Simulation summary

| Formula | Symmetry | Method | Result |
|---|---|---|---|
| Zr4SnSb7 | Pm, No. 6 | DFT-r2SCAN | ħω_p 2.42 eV; Fermi velocity vF (rms) 4.56 ×10⁵ m/s; ρλ 40.3 ×10⁻¹⁶ Ω m²; lowest free-carrier plasma energy 0.91 eV; ħω_p (max) 3.15 eV; ρλ product along the best axis 25.0 ×10⁻¹⁶ Ω m² |
| Sr4NiSb3O12 | Im-3m, No. 229 | r²SCAN+U | ħω_p 2.43 eV; Fermi velocity vF (rms) 5.14 ×10⁵ m/s; ρλ 51.3 ×10⁻¹⁶ Ω m²; current spin polarisation P 14 % |
| Pd7Bi | Fm-3m | DFT-r2SCAN | ħω_p 2.87 eV; Fermi velocity vF (rms) 1.97 ×10⁵ m/s; ρλ 13.8 ×10⁻¹⁶ Ω m² |
| ordered SnTe0.5Se1.5 | Pmn21, No. 31 | r²SCAN+rVV10 | ħω_p 0.29 eV; Fermi velocity vF (rms) 2.18 ×10⁵ m/s; lowest free-carrier plasma energy 0.22 eV; ħω_p (max) 0.38 eV; ρλ product along the best axis 841 ×10⁻¹⁶ Ω m² |
| Ti3Bi2 | R-3m, No. 166 | DFT-r2SCAN | ħω_p 1.91 eV; Fermi velocity vF (rms) 2.46 ×10⁵ m/s; ρλ 35.1 ×10⁻¹⁶ Ω m²; lowest free-carrier plasma energy 1.35 eV; ħω_p (max) 2.14 eV; ρλ product along the best axis 28.8 ×10⁻¹⁶ Ω m² |
| LaAgAu2Al2 | P-3m1, No. 164 | DFT-r2SCAN | ħω_p 5.09 eV; Fermi velocity vF (rms) 6.65 ×10⁵ m/s; ρλ 13.7 ×10⁻¹⁶ Ω m²; lowest free-carrier plasma energy 3.03 eV; ħω_p (max) 5.85 eV; ρλ product along the best axis 10.7 ×10⁻¹⁶ Ω m² |
| Zr2Rh2Cu2InAl | P-4m2 | DFT-r2SCAN | ħω_p 3.84 eV; Fermi velocity vF (rms) 3.75 ×10⁵ m/s; ρλ 12.9 ×10⁻¹⁶ Ω m² |
| CaAu3Zn2 | Cmcm, No. 63 | DFT-r2SCAN | ħω_p 4.61 eV; Fermi velocity vF (rms) 7.29 ×10⁵ m/s; ρλ 17.8 ×10⁻¹⁶ Ω m²; lowest free-carrier plasma energy 3.78 eV; ħω_p (max) 5.39 eV; ρλ product along the best axis 13.7 ×10⁻¹⁶ Ω m² |
| LaNi2GeP | I4mm | DFT-r2SCAN | ħω_p 4.51 eV; Fermi velocity vF (rms) 5.16 ×10⁵ m/s; ρλ 13.2 ×10⁻¹⁶ Ω m²; lowest free-carrier plasma energy 3.93 eV; ħω_p (max) 5.50 eV; ρλ product along the best axis 10.3 ×10⁻¹⁶ Ω m² |
| La2ScPd9 | P4/mmm | DFT-r2SCAN | ħω_p 3.65 eV; Fermi velocity vF (rms) 5.96 ×10⁵ m/s; ρλ 23.1 ×10⁻¹⁶ Ω m²; lowest free-carrier plasma energy 2.91 eV; ħω_p (max) 3.96 eV; ρλ product along the best axis 19.5 ×10⁻¹⁶ Ω m² |
| Ca2Y4Sb3N2 | I4/mmm | r²SCAN+rVV10 | ħω_p 1.81 eV; Fermi velocity vF (rms) 3.57 ×10⁵ m/s; ρλ 57.1 ×10⁻¹⁶ Ω m²; lowest free-carrier plasma energy 0.30 eV; ħω_p (max) 2.20 eV; ρλ product along the best axis 38.4 ×10⁻¹⁶ Ω m² |
| CaGaTeO6 | P-31c, No. 163 | DFT-r2SCAN | ħω_p 0.89 eV; Fermi velocity vF (rms) 0.78 ×10⁵ m/s; ρλ 51.8 ×10⁻¹⁶ Ω m²; lowest free-carrier plasma energy 0.73 eV; ħω_p (max) 1.15 eV; ρλ product along the best axis 32.8 ×10⁻¹⁶ Ω m² |